DFT results

r²SCAN gives the Y_La–Ge_La pair in hexagonal La2O3 (net charge +1 e) (remark: such values missed their lab check, which had only other elements) an initial-state La 3d core-level binding-energy shift relative to the perfect crystal, averaged over 2 atoms 3.2 Å from the defect center of 0.29 eV and an initial-state La 3d core-level binding-energy shift relative to the perfect crystal, averaged over 2 atoms 3.6 Å from the defect center of 0.29 eV.